Crystal, Symmetry, Method, Volume [Å³ per atom]
magnesium lanthanum bismuth oxide (Mg2La2Bi2O), #139, DFT-PBEsol, 23.9
NaCuZnSnS4, #82, DFT (LDA), 21.0
gold copper gallium oxide (AuCuGa2O4), #187, r2SCAN+D4, 11.4
cesium vanadium chloride (CsVCl6), #12, PET-OMAD-S (machine-learned potential), 29.5
zirconium niobium vanadium nitride (Zr2NbVN4), #1, SOGGA, 10.7
PtZn5Co3, Imm2, PET-OMat-S (machine-learned potential), 13.0
Ga2AlB2P5, #8, DFT-PBEsol, 16.3
Cs2Cu2Cd2SeS3, #8, hybrid DFT (HSE06), 28.8